First-principles data

crystal, symmetry, case, theory, result
Au2PbSnTe4, I-4, -, PET-OMAD-S (machine-learned potential), average volume per atom 35.3 Å³ per atom
PdPt intermetallic, #123, cell parameters taken from NiPt, PBEsol, lowest zone-center optical phonon frequency (negative if imaginary) 218.1 1/cm
lead bismuth niobium oxide (Pb2BiNbO6), #25, -, vdW-DF-cx, effective mass of electrons 0.53 m0
spinel Ni2CoS4, -, +1.2% isotropic strain within the (001) plane, PBEsol, density of states N(E) averaged over approximately EF ± 0.4 eV 0.527 states/eV per atom; energy difference ΔE with respect to the unstrained lattice 3.346 meV atom⁻¹; mean in-plane normal stress in the tension-positive convention 2.984 GPa